At the r2SCAN+rVV10 level, Co₄Se₄BrCl₃ (P1, #1) shows a mean interatomic distance between chlorine and its 3 nearest neighbouring atoms of 2.362 Å. According to r2SCAN+rVV10, Co₄Se₄Br₃Cl (P1, #1) has a mean interatomic distance between chlorine and its 3 nearest neighbouring atoms of 2.378 Å.